Computed values

formula & symmetry & system & theory & remark & substitution energy [eV] \\
\hline
willemite-II Si$_3$N$_4$ & - & In substituting for Si (In$_\text{Si}$), site fraction 1/12 & PBE & - & 4.72 \\
sulvanite Cu3NbSe4 & P-43m & Te substituting for Se, 1 in 16 & PBE & - & 0.47 \\
Si$_3$C & Imm2, orthorhombic & P substituting for Si (P$_\text{Si}$) (site 3 of 3), site fraction 1/24 & r2SCAN & - & 1.02 \\
chalcopyrite CdGeP$_2$ & - & Au substituting for Cd (Au$_\text{Cd}$), site fraction 1/8 & LDA & doubtful: it includes the strain energy of another functional's geometry & 0.65 \\